{"compound": "Ti5VC3N3", "space_group": "Pm", "method": "DFT (LDA)", "density of states within about 0.4 eV of the Fermi energy [states/eV per atom]": 0.382}